Task: estimate the HSEsol result for alpha-USi2 (remark: in its own antiferromagnetic order).
Answer: net moment 0.00 μB/atom

Task: estimate the vdW-DF-cx result for pyrochlore Ti2Yb2O7.
Answer: net moment 0.18 μB/atom